Calculated properties

- KNaS3 in Cmc21: DD-r2SCANH excess of the smallest direct bandgap over the fundamental bandgap at the DD-r2SCANH level 0.08 eV
- HfO2 in P-43m, spin-paired calculation: r2SCAN0 formation enthalpy -3.83 eV atom⁻¹; vs measured: HfO2 (monoclinic, P21/c): formation enthalpy = -1144.7 kJ/mol (298 K)
- Ti2Nb2C3 (10-17) in R-3m: the study of adsorption in HSE06+D4 (starting from r2SCAN's structures) H* adsorption energy ΔE_ads (hybrid DFT, HSE06+D4) -1.76 eV
- Zr2V3Si4 in P21/c: r²SCAN elongation of the Wulff shape 1.02, Wulff shape flatness 1.08, percentage of total facet area from the dominant form in the equilibrium morphology 19 %, area-weighted mean surface energy from the Wulff construction 2.29 J/m^2, formation energy ΔEf for a 5 nm crystallite -0.567 eV atom⁻¹, equilibrium morphology sphericity 0.96
- AgZn2InS4 (101) in I-42m: r²SCAN r2SCAN-calculated energy of nondissociative adsorption of CH4 -0.15 eV
- CaSn2P2 in R-3m: vdW-DF3-opt2 crystallographic density Dx 4.61 g cm⁻³, ΔE vs. competing phases -53 meV/atom, Fermi-level density of states 0.08 per eV per atom
- GdPb3 in Pm-3m: r²SCAN crystallographic density Dx 11.23 g cm⁻³, ΔE vs. competing phases 5 meV/atom, cohesive energy (E_coh) 3.50 eV atom⁻¹, Fermi-level density of states 0.70 per eV per atom
- PrInS2 in R-3m: r2SCAN+rVV10 crystallographic density Dx 4.80 g cm⁻³, ΔE vs. competing phases 133 meV/atom
- LuMg8Sb7F40 in P1, spin-paired calculation: r²SCAN formation enthalpy -3.15 eV atom⁻¹
- Ge5Te4Se in I4/mmm: HSE06 calculated Eg^dir 0.36 eV
- Mg2Ge3O8 in C2/m: HSE06 calculated Eg^dir 5.66 eV, calculated Eg (with SOC) 5.37 eV, crystallographic density Dx 4.88 g cm⁻³, ΔE vs. competing phases 31 meV/atom
- MgGeAs2 in I-42d: r2SCANh calculated Eg^dir 1.71 eV, calculated Eg (with SOC) 1.66 eV, crystallographic density Dx 4.18 g cm⁻³, ΔE vs. competing phases 5 meV/atom